Simulation summary

HfVO₄ (P4/mmm, tetragonal); GGA-PBEsol; volume per atom 10 Å³ per atom
InAlGa₂O₆ (Cm, monoclinic), uniaxial [100] strain of +2.4%; GGA-PBEsol; volume per atom 11 Å³ per atom